First-principles data

Crystal; Space group; Case; Theory; Remark; Result
Hf4Co7Ge6; Im-3m; -0.75% biaxial strain in the (110) plane; DFT (PBE); doubtful; strain perpendicular to the (110) plane 0.433 %
Al2NP; R3m; +2.4% biaxial strain in the (0001) plane, other dimensions held; vdW-DF-cx; -; frequency of the lowest Γ-point optical mode (negative values denote imaginary frequencies) 148.9 cm-1
In4GaAlN6; P3m1; +1% uniaxial strain along [11-20]; GFN1-xTB (tight binding); -; average volume per atom 15.7 Å³/atom
NbWCo6; P-6m2; -; DFT (PBEsol); -; "unit-cell edge length a 5.064 angstrom; c-axis lattice parameter 4.062 angstrom; volumetric mass density 11.60 g/cm³; average distance from each atom to its closest neighbor 2.451 angstrom"